Computed values

Calculations on PbCdSSe [P-6m2] (external pressure of 1.5 GPa) with PBE+D3(BJ) yield a unit-cell edge length a of 4.703 Å, a c of 12.73 Å, a density ρ of 5.865 g/cm^3, a ⟨dNN⟩ of 2.653 Å, a shortest S–neighbor distance in the first coordination shell of 2.584 Å and a distance from sulfur to the furthest atom in its first coordination sphere of 2.717 Å.